## YCu$_6$O$_8$ (space group Fm$\bar{3}$m)
r²SCAN results
remark: metallic, and in good metals electrons carry most of the heat
Pugh's ductility index (B/G): 3.18
longitudinal speed of sound: 6.35 km s⁻¹
v$_t$: 2.99 km s⁻¹
average speed of sound: 3.37 km s⁻¹
Debye temperature T$_D$: 425 K
κ$_{min}$: 1.2 W/mK